Formula, Symmetry, System, Functional, Remark, Result
NaGaTe2, I-42d, "point defect Bi_{Te}, substitution level 1/16", LDA, -, net spin magnetisation per cell 0.994 μB; largest on-site spin moment 0.654 μB
AlSb, F-43m, "point defect Au_{Al}, substitution level 1/27", AM05, "doubtful: the moment doesn't fit the electron count, so bands are partly filled on this k-mesh", net spin magnetisation per cell 0.748 μB; largest on-site spin moment 0.082 μB
MgAl2Se4, I-4, "point defect v_{Mg}^{×}, simulation box of 35 atoms", TASK, -, net spin magnetisation per cell 2 μB; largest on-site spin moment 0.257 μB
AsNbO4, P2_1, "point defect Ge_{As}, substitution level 1/4", HLE16, -, net spin magnetisation per cell 1.001 μB; largest on-site spin moment 0.437 μB
davemaoite (CaSiO3), Pm-3m, "point defect Co_{Ca}, 25% Co doping", TASK, -, net spin magnetisation per cell 3 μB
pyrochlore In2Si2O7, -, "point defect Mo_{Si}, substitution level 1/8", r²SCAN, -, net spin magnetisation per cell 2 μB; largest on-site spin moment 1.197 μB
MgIn2GeO6, R3, "point defect v_{In}^{×} (site 2 of 2), simulation box of 40 atoms", PBEsol, -, net spin magnetisation per cell 3 μB; largest on-site spin moment 0.338 μB
wolframite-type MgWO4, -, "point defect Ag_{Mg}, substitution level 1/4", PBEsol, "doubtful: the moment doesn't fit the electron count, so bands are partly filled on this k-mesh", net spin magnetisation per cell 0.767 μB; largest on-site spin moment 0.339 μB
Al2B5N7, R3m, "Zn incorporated on the B sublattice (site 2 of 5), 20% Zn-doped", AM05, doubtful, net spin magnetisation per cell 0.224 μB; largest on-site spin moment 0.135 μB
MgZn3S4, P3m1, "point defect Br_{S} (site 7 of 8), substitution level 1/24", HLE16, "doubtful: the moment doesn't fit the electron count, so bands are partly filled on this k-mesh", net spin magnetisation per cell 0.751 μB; largest on-site spin moment 0.034 μB
CdHgZn6Se8, P-42m, "point defect Sb_{Zn} (site 1 of 3), 16.7% Sb doping", r2SCAN+D3(BJ), -, net spin magnetisation per cell 0.960 μB; largest on-site spin moment 0.345 μB
orthorhombic MgSiN2, Pna21, "Ir substituting for Si, 1 in 8", optB88-vdW, -, net spin magnetisation per cell 1 μB; largest on-site spin moment 0.496 μB
scheelite-type YVO4, -, "point defect Ni_{V}, 25% Ni doping", r²SCAN, doubtful: two programs disagree under PBEsol, net spin magnetisation per cell 5 μB; largest on-site spin moment 2.135 μB
Rh2O3(II)-type Al2O3, -, "point defect P_{O} (site 1 of 2), substitution level 1/24", LDA, -, net spin magnetisation per cell 1 μB; largest on-site spin moment 0.290 μB
Tl2CO3, C2/m, "point defect v_{Tl}^{×} (4-fold site), simulation box of 36 atoms", PBEsol, -, net spin magnetisation per cell 0.936 μB; largest on-site spin moment 0.122 μB
wurtzite MgSe, -, "point defect Ir_{Mg}, 2.78% Ir doping", PBEsol, -, net spin magnetisation per cell 3 μB; largest on-site spin moment 1.493 μB
Zn2SeMoO7, P2_1, "point defect P_{O} (site 6 of 7), substitution level 1/28", r²SCAN, -, net spin magnetisation per cell 1 μB; largest on-site spin moment 0.428 μB
Al8P5Sb3, Amm2, "point defect v_{Sb}^{×} (site 1 of 2), simulation box of 32 atoms", r²SCAN, -, net spin magnetisation per cell 1 μB; largest on-site spin moment 0.127 μB
Ba2UZnO6, Fm-3m, "neutral U-on-Zn antisite defect, 40-atom simulation cell", PBEsol, -, net spin magnetisation per cell 4 μB
RbTbS2, R-3m, "point defect v_{Rb}^{×}, simulation box of 28 atoms", PBEsol, -, net spin magnetisation per cell 43 μB; largest on-site spin moment 5.933 μB
Ra2IrNiO6, Fm-3m, "point defect Au_{Ni}, substitution level 1/4", mBEEF, "doubtful: the moment doesn't fit the electron count, so bands are partly filled on this k-mesh", net spin magnetisation per cell 18.28 μB; largest on-site spin moment 1.710 μB
VSe, Cmcm, "point defect Nb_{V}, substitution level 1/16", r²SCAN, "doubtful: the moment doesn't fit the electron count, so bands are partly filled on this k-mesh", net spin magnetisation per cell 1.443 μB; largest on-site spin moment 2.497 μB
KCuS, P6_3/mmc, "point defect v_{Cu}^{×}, simulation box of 24 atoms", r2SCAN+D4, doubtful, net spin magnetisation per cell 0.250 μB; largest on-site spin moment 0.044 μB
TlHgAsS3, Cmce, "Cd substituting for Tl, 25% Cd", r2SCAN+rVV10, doubtful, net spin magnetisation per cell 0.111 μB; largest on-site spin moment 0.037 μB